Computed values

| Formula | Symmetry | Case | Functional | Volume per atom [Å³ per atom] |
|---|---|---|---|---|
| ordered Ge0.4Si0.6 | R-3m | - | PET-OMAD-S (machine-learned potential) | 21.0 |
| Cd2InO2Sb | I4/mmm | 5 GPa | DFT (PBEsol) | 17.5 |